DFT results

RPBE//rev-vdW-DF2 predicts that the reaction Ru(dmpd)2* → Ru(CH3C(CH)CHC(CH2)CH3)(dmpd)* + H* on Ru(10-15) precovered with 5.9 CO per nm² (1.69 nm² cell, dmpd: 2,4-dimethylpentadienyl) (remark: the reactant is unbound in this method, so this means little) has an activation barrier from the adsorbed reactant of 0.04 eV.
r2SCAN+rVV10//rev-vdW-DF2 predicts that the reaction HI* → H* + I* on Rh(111) precovered with 1.9 (EtCp) per nm² (periodic surface cell of 1.57 square nanometres) (remark: the same calculation in rev-vdW-DF2 missed its lab check on clean surfaces' barriers; the saddle is mainly another motion than the bond's breaking; the slab's lower magnetic state isn't used) has an activation barrier from the adsorbed reactant of 0.08 eV and a reverse activation barrier from the separately adsorbed products of 2.42 eV.